DFT results

With PBEsol, we obtain for Sn on the Al site (SnAl) in L21 AlCo₂Ta (site fraction 1/8) a unit-cell parameter a of 5.916 Å, a mean distance between the dopant and its 8 nearest neighbours of 2.615 Å and a relative change in volume per atom of 1.432 %.
With HSE06, we obtain for Ag14GaGe (Amm2) a DOS within ~0.4 eV of EF of 0.246 states/eV per atom.
With HSE06, we obtain for a sheet of SiTe2 an IP of 5.65 eV.
Calculations on the (110) surface of VCr2Mn3 (P4/mmm) (9.9 Å film) with PBEsol yield a calculated energy band gap of 0.00 eV.